DFT results

potassium copper hafnium sulfide KCuHfS3 (space group Cmcm) | r2SCAN+rVV10 | cell volume per atom: 20.8 Å3/atom
W15Pd3In2 (space group P4/mmm) | r2SCAN meta-GGA | cell volume per atom: 16.2 Å3/atom
CoBe3 intermetallic (space group Pm-3m) | r2SCAN meta-GGA | cell volume per atom: 8.3 Å3/atom
thallium magnesium fluoride Tl2MgF4 (space group I4/mmm) | r2SCAN meta-GGA | cell volume per atom: 16.3 Å3/atom
Cs2ZrO3 (space group Cmcm) | r2SCAN+rVV10 | cell volume per atom: 21.3 Å3/atom
(C2H3N3)2(I2) (space group P-1) | r2SCAN+D4 | cell volume per atom: 14.2 Å3/atom
SrGeN2 (space group P21/c) | DFT (PBE) | cell volume per atom: 15.6 Å3/atom
CaAu4Al8 intermetallic (space group I4/mmm) | r2SCAN meta-GGA | cell volume per atom: 17.4 Å3/atom